DFT results

* ordered CaSe0.25S0.75 (P4/mmm), electrons: r2SCAN + spin-orbit coupling highest power factor over relaxation time (300 K) 11 ×10¹⁰ W/(m K² s), highest power factor over relaxation time (600 K) 30 ×10¹⁰ W/(m K² s), highest power factor over relaxation time (900 K) 54 ×10¹⁰ W/(m K² s)
* MgAuO2 (Cmmm), electrons: r2SCAN + spin-orbit coupling (remark: The undoped crystal's own electrons and holes change the coefficient by 10 μV/K or more up to 10²¹ per cm³ at 300 K, up to 10²¹ at 600 K and up to 10²¹ at 900 K, and the second set's often at heavier doping and lower temperature too. Those values, of which some even have their sign reversed, hang on the overlap, and on giving electrons and holes the same relaxation time. r2SCAN can close a real gap. HSE06 gives these bands a gap of 0.37 eV) highest power factor over relaxation time (300 K) 11 ×10¹⁰ W/(m K² s), highest power factor over relaxation time (600 K) 6.4 ×10¹⁰ W/(m K² s), highest power factor over relaxation time (900 K) 0.80 ×10¹⁰ W/(m K² s)